1. Ni₃CuAl₄ intermetallic (Pmmm, No. 47), substitutional cobalt impurity at the copper site, 1-in-4 replacement: LDA (VWN) density of electronic states g(E) within roughly 0.4 eV on either side of the Fermi level 0.384 states/eV per atom
2. CrAl₇ intermetallic (Fm-3m, No. 225): DFT-LDA density of electronic states g(E) within roughly 0.4 eV on either side of the Fermi level 0.526 states/eV per atom, spin polarization ratio near the Fermi energy -4.64 %, largest local spin magnetic moment μ_spin 2.537 Bohr magnetons
3. hafnium manganese indium sulfide (HfMnInS₃) (Cmcm, No. 63), neutral indium vacancy, 36-atom simulation cell: DFT (r2SCAN) (remark: not the ground state) density of electronic states g(E) within roughly 0.4 eV on either side of the Fermi level 0.236 states/eV per atom, spin polarization ratio near the Fermi energy -92.32 %, net μ_spin per cell 25 Bohr magnetons, largest local spin magnetic moment μ_spin 3.943 Bohr magnetons
4. tantalum niobium tungsten sulfide (Ta₂NbWS₈) (Pmm2, No. 25), substitutional bromine impurity at the sulfur site (site 4 of 4), 1-in-32 replacement: r2SCAN+D3(BJ) density of electronic states g(E) within roughly 0.4 eV on either side of the Fermi level 0.459 states/eV per atom
5. TaMoS₂Se₂ (P3m1, No. 156): TASK density of electronic states g(E) within roughly 0.4 eV on either side of the Fermi level 0.320 states/eV per atom
6. ordered Sn₀.₅Si₁.₅GeC (Fmm2, No. 42), neutral antisite germanium on the silicon sublattice (site 2 of 2), 32-atom simulation cell: DFT (r2SCAN) (remark: doubtful: the cells may differ in a second way, such as a distortion that only some of them made, so their differences needn't come from the stated change) density of electronic states g(E) within roughly 0.4 eV on either side of the Fermi level 0.175 states/eV per atom
7. lanthanum iridium tin antimonide (La₂Ir₄Sn₃Sb) (P-4m2, No. 115), neutral oxygen in an interstitial position, 30-atom simulation cell: GAM density of electronic states g(E) within roughly 0.4 eV on either side of the Fermi level 0.580 states/eV per atom
8. HfZrNi2Ge4 (P4mm), Mn substituting for Ni, 1 in 8: DFT-LDA density of electronic states g(E) within roughly 0.4 eV on either side of the Fermi level 0.614 states/eV per atom
9. Sc₂AsSe (P4/mmm, No. 123), neutral antisite selenium on the scandium sublattice (next to 4 As and 2 Se), 32-atom simulation cell: WC density of electronic states g(E) within roughly 0.4 eV on either side of the Fermi level 0.454 states/eV per atom
10. alpha-Ta₂C (P-3m1, No. 164), substitutional zirconium impurity at the tantalum site, 1-in-18 replacement: optB88-vdW density of electronic states g(E) within roughly 0.4 eV on either side of the Fermi level 0.332 states/eV per atom
11. TiTaMoAl intermetallic (P4mm, No. 99), substitutional hafnium impurity at the tantalum site, 1-in-8 replacement: BLYP density of electronic states g(E) within roughly 0.4 eV on either side of the Fermi level 0.594 states/eV per atom
12. Nb₂V₃Fe intermetallic (P6₃/mmc, No. 194), neutral antisite iron on the niobium sublattice, 36-atom simulation cell: DFT-LDA density of electronic states g(E) within roughly 0.4 eV on either side of the Fermi level 1.084 states/eV per atom, spin polarization ratio near the Fermi energy 1.04 %, net μ_spin per cell 3.315 Bohr magnetons, largest local spin magnetic moment μ_spin 2.381 Bohr magnetons
13. PdRhSe3 (R-3): hybrid DFT (HSE06) density of electronic states g(E) within roughly 0.4 eV on either side of the Fermi level 0.431 states/eV per atom
14. barium copper bismuth oxide (Ba₂Cu₃BiO₆) (P4/mmm, No. 123), neutral bismuth vacancy, 48-atom simulation cell: DFT (PBEsol) density of electronic states g(E) within roughly 0.4 eV on either side of the Fermi level 0.624 states/eV per atom
15. ordered Sn₀.₅Ge₀.₅ (R3m, No. 160), neutral tin vacancy (site 5 of 7), 42-atom simulation cell: hybrid DFT (HSE06) density of electronic states g(E) within roughly 0.4 eV on either side of the Fermi level 0.168 states/eV per atom
16. Ca₂Y₄Ag₃ intermetallic (Amm2, No. 38): hybrid DFT (HSE06) density of electronic states g(E) within roughly 0.4 eV on either side of the Fermi level 0.664 states/eV per atom
17. Ti₃Pd₅ intermetallic (P4/mmm, No. 123): DFT (PBEsol) density of electronic states g(E) within roughly 0.4 eV on either side of the Fermi level 0.768 states/eV per atom
18. La₂Rh₄InSn₃ intermetallic (P-4m2, No. 115): hybrid DFT (HSE06) density of electronic states g(E) within roughly 0.4 eV on either side of the Fermi level 0.551 states/eV per atom
19. ZrOTe (Cmc2₁, No. 36): r2SCAN+D3(BJ) density of electronic states g(E) within roughly 0.4 eV on either side of the Fermi level 0.220 states/eV per atom
20. Zr₂CoNi₉ intermetallic (P4/mmm, No. 123): BEEF-vdW density of electronic states g(E) within roughly 0.4 eV on either side of the Fermi level 0.784 states/eV per atom, spin polarization ratio near the Fermi energy -58.54 %, largest local spin magnetic moment μ_spin 1.981 Bohr magnetons
21. cabriite (Pd₂CuSn), substitutional gold impurity at the palladium site (site 3 of 5), 12.5% Au-doped: DFT-LDA density of electronic states g(E) within roughly 0.4 eV on either side of the Fermi level 0.447 states/eV per atom
22. IrRh₆Zn intermetallic (P4/mmm, No. 123): hybrid DFT (HSE06) density of electronic states g(E) within roughly 0.4 eV on either side of the Fermi level 0.609 states/eV per atom
23. SrRuSn₃ intermetallic (I4mm, No. 107), substitutional lead impurity at the tin site (6-fold site), 1-in-15 replacement: DFT (r2SCAN) (remark: doubtful: the cells may differ in a second way, such as a distortion that only some of them made, so their differences needn't come from the stated change) density of electronic states g(E) within roughly 0.4 eV on either side of the Fermi level 0.565 states/eV per atom
24. Sc8CS4 (R-3m), Zr substituting for Sc (4-fold site), 12.5% Zr: DFT-LDA density of electronic states g(E) within roughly 0.4 eV on either side of the Fermi level 0.593 states/eV per atom